monoclinic OTa3V [Cm], (20-1) facet
functional: r2SCAN
surface energy: 2.29 J/m²

tetragonal Al2CoPt2 [I4/mmm], (001) facet
functional: r2SCAN
surface energy: 1.69 J/m²